Computed values

harmonic transition-state theory on RPBE//rev-vdW-DF2 predicts that the CH₃C(C)C(CH₂)CH₃ + O → CH₃C(CH₂)C(C)CH₂ + OH reaction with all species adsorbed on Ru(10-15) has a log10 of the forward rate constant in s⁻¹ (200 °C, per site at unit coverages) of 0.1, a log10 of the forward rate constant in s⁻¹ (300 °C, per site at unit coverages) of 2.3, a log10 of the forward rate constant in s⁻¹ (400 °C, per site at unit coverages) of 3.9 and a log10 of the backward rate constant in s⁻¹ (300 °C, per site at unit coverages) of 1.4.